the gas-phase ligand exchange Ni(Me-amd)2 + SiH2Cl2 → Ni(Me-amd)Cl + SiH2ClN(C(CH3)(NCH3))(CH3), Me-amd: N,N'-dimethylacetamidinate; ωB97M-V//ωB97X-D3(BJ) (remark: not checked against measurements); ΔH of reaction at 298 K: -13.2 kJ mol⁻¹; Gibbs free energy of reaction at 100 °C and 1 bar: -27.6 kJ mol⁻¹; Gibbs free energy of reaction at 200 °C and 1 bar: -31.9 kJ mol⁻¹; Gibbs free energy of reaction at 300 °C and 1 bar: -36.3 kJ mol⁻¹; Gibbs free energy of reaction at 400 °C and 1 bar: -40.7 kJ mol⁻¹
monoclinic HfO₂ (P2₁/c), S_O–Ta_Hf complex, charge -1, spin 1, on the O site with 3 Hf at a mean 2.08 Å, about C1 symmetry, nucleus: O with 3 Hf at 2.12 to 2.24 Å and 1 Ta at 2.24 Å, 2.24 Å from the atom with the most spin; PBEsol on HSE06 geometries; isotropic ¹⁷O HFCC: 1.54 MHz; axial component of the ¹⁷O hyperfine tensor, (A∥ − A_iso)/2: -1.84 MHz; oxygen-17 quadrupole coupling constant (QCC): -1.68 MHz; site spin magnetisation (Voronoi-cell integration): 0.069 electrons